When the (118) face of tetragonal Sc4AgCd3 (space group No. 123) is calculated with DFT-r2SCAN, the surface energy is 1.32 J/m². We ran r²SCAN+rVV10 on the (11-22) face of hexagonal Mg4NiRh (space group No. 180) (no spin) and found that its surface energy is 1.36 J/m². We ran DFT-r2SCAN on the (111) face of tetragonal Cr3GaN (space group No. 115) and found that its surface energy is 1.79 J/m². We ran r²SCAN+rVV10 on the (311) face of cubic MgSc2Te4 (space group No. 227) and found that its surface energy is 0.64 J/m².